Simulation summary

Task: estimate the PET-MAD-S 1.6 (machine-learned potential) result for the AlAsGa2P2(11-20) surface [P3m1] (film thickness 7.8 Å).
Answer: specific surface energy 0.8 J/m²

Q: What does DFT (PBE) give for the CoNiPd(110) surface [I4mm] (film thickness 5.5 Å) (remark: doubtful: it includes the strain energy of another functional's geometry)?
A: The specific surface energy is 2.1 J/m².

Task: estimate the PBE+D3 result for the BiCuOSe(100) surface [P4/nmm] (film thickness 7.9 Å) (remark: doubtful: it includes the strain energy of another functional's geometry).
Answer: specific surface energy 0.7 J/m²

Task: estimate the DFT (PBEsol) result for the (100) surface of CuSn4AuBi4 [C2] (13.2 Å film) (remark: doubtful: it includes the strain energy of another functional's geometry).
Answer: specific surface energy 0.5 J/m²

Q: What does DFT (PBE) give for the ordered W0.5Mo0.5(001) surface [Imma] (film thickness 4.4 Å)?
A: The specific surface energy is 2.9 J/m².

Q: What does DFT-LDA give for the C16 NiZr2(101) surface [I4/mcm] (film thickness 6.0 Å) (remark: doubtful: it includes the strain energy of another functional's geometry)?
A: The specific surface energy is 2.1 J/m².

Task: estimate the PW91 result for the Cd2Te3Zn(11-20) surface [P3m1] (film thickness 9.0 Å) (remark: doubtful: it includes the strain energy of another functional's geometry).
Answer: specific surface energy 0.2 J/m²

Q: What does r2SCAN meta-GGA give for the body-centered cubic Sr(001) surface (film thickness 7.0 Å)?
A: The specific surface energy is 0.4 J/m².

Q: What does PET-OMat-S+D3(BJ) (machine-learned potential) give for the β-NaFeO2-type MgN2Si(100) surface (film thickness 8.0 Å)?
A: The specific surface energy is 2.3 J/m².

Task: estimate the DFT (PBEsol) result for the PdSi2Ti(010) surface [P2_1/m] (film thickness 7.0 Å).
Answer: specific surface energy 1.6 J/m²

Task: estimate the r2SCAN meta-GGA result for the BrSbSn2(11-20) surface [P-6m2] (film thickness 4.3 Å).
Answer: specific surface energy 0.3 J/m²

Q: What does RPBE give for the HfSSi(100) surface [P4/nmm] (film thickness 7.0 Å) (remark: doubtful: it includes the strain energy of another functional's geometry)?
A: The specific surface energy is 1.3 J/m².